DFT results

| formula | space group | functional | remark | result |
|---|---|---|---|---|
| Ni9Al6Si10 | Imm2 | r2SCAN | - | formation energy with respect to competing phases 19 meV/atom; DOS at the Fermi level 0.19 per eV per atom |
| BeGeN2 | P-4m2, #115 | r2SCAN | - | formation energy with respect to competing phases 6 meV/atom |
| PbWTe3 | P-1 | r2SCAN+rVV10 | - | formation energy with respect to competing phases 34 meV/atom; DOS at the Fermi level 0.11 per eV per atom |
| VMoC | Pca2_1, #29 | r2SCAN | - | formation energy with respect to competing phases 38 meV/atom; DOS at the Fermi level 0.52 per eV per atom |
| MoGa6Al7Sb6As7O | P1, #1 | r2SCAN+rVV10 | - | formation energy with respect to competing phases 246 meV/atom |
| AuV2O6 | P-1, #2 | r2SCAN+U | with spin-orbit coupling | formation energy with respect to competing phases 41 meV/atom |
| W23Sn3Bi3 | P4mm, #99 | r2SCAN+rVV10 | - | formation energy with respect to competing phases 77 meV/atom; DOS at the Fermi level 0.44 per eV per atom |
| Sn2GeS3 | Pnma, #62 | r2SCAN+rVV10 | - | formation energy with respect to competing phases 23 meV/atom; atomisation energy per atom 3.77 eV/atom |
| LiAlNb2Se4Cl3 | R3, #146 | optB86b-vdW | - | formation energy with respect to competing phases 33 meV/atom |
| Pd6AsS | Pmc2_1, #26 | HSE06 | - | formation energy with respect to competing phases 39 meV/atom |
| Li2Y14IrO14I7Br12 | P-1 | r2SCAN | - | formation energy with respect to competing phases 44 meV/atom |
| Ga4SbAsP2 | Pc, #7 | r2SCAN+rVV10 | - | formation energy with respect to competing phases 36 meV/atom |
| Ta7V7WPoO40 | Cm, #8 | r2SCANh | - | formation energy with respect to competing phases 26 meV/atom |
| KHf2S4 | P2_1/m, #11 | r2SCAN | - | formation energy with respect to competing phases -27 meV/atom; DOS at the Fermi level 0.32 per eV per atom |
| Li2As7Te12 | Cm, #8 | r2SCAN | - | formation energy with respect to competing phases 48 meV/atom; DOS at the Fermi level 0.31 per eV per atom |
| Sr4Hf3Si(BO3)8 | P-1 | r2SCAN+rVV10 | - | formation energy with respect to competing phases 37 meV/atom |
| Bi2O3 (bismuth oxide) | P2/c, #13 | r2SCAN+D4 | - | formation energy with respect to competing phases 27 meV/atom |
| Ti(SO4)(OH)2 | P-1, #2 | r2SCAN | - | formation energy with respect to competing phases 37 meV/atom |
| FeTi4Sn3O16 | C2/m, #12 | r2SCAN+U | - | formation energy with respect to competing phases 52 meV/atom |
| MgNiIr5CdB2 | Cmmm, #65 | r2SCAN | - | formation energy with respect to competing phases 31 meV/atom; DOS at the Fermi level 0.34 per eV per atom |
| W7Ni8Pd9 | Pmmm | r2SCAN | with spin-orbit coupling | formation energy with respect to competing phases 63 meV/atom |
| NbV2O6 | Pc, #7 | r2SCAN+U | - | formation energy with respect to competing phases 7 meV/atom |
| Hf3NbFe4Sn4 | P-43m, #215 | r2SCAN | with spin-orbit coupling | formation energy with respect to competing phases 111 meV/atom |
| LiZn3InS5 | I-4 | r2SCAN+rVV10 | - | formation energy with respect to competing phases 24 meV/atom |
| Ag7CrO12 | F-43m, #216 | r2SCAN | - | formation energy with respect to competing phases 72 meV/atom; DOS at the Fermi level 0.28 per eV per atom |
| YNi6Si6 | P-4b2, #117 | r2SCAN | - | formation energy with respect to competing phases -33 meV/atom; DOS at the Fermi level 0.27 per eV per atom |
| CuZn14Ga3Al6TaV7N32 | P1, #1 | r2SCAN | - | formation energy with respect to competing phases 25 meV/atom |
| Sr2HgGa | Fm-3m, #225 | r2SCAN | with spin-orbit coupling | formation energy with respect to competing phases 56 meV/atom |
| AgAu2Sc2InO6 | C2/m, #12 | r2SCAN | with spin-orbit coupling | formation energy with respect to competing phases 36 meV/atom |
| NaMn3Ir2As | P4/nmm, #129 | r2SCAN | with spin-orbit coupling | formation energy with respect to competing phases 41 meV/atom |
| MnSiTe3 | P-31m | r2SCAN | - | formation energy with respect to competing phases 7 meV/atom; DOS at the Fermi level 0.45 per eV per atom |
| Na3LiW2Mo4Se8 | P-1, #2 | r2SCAN | with spin-orbit coupling | formation energy with respect to competing phases 33 meV/atom |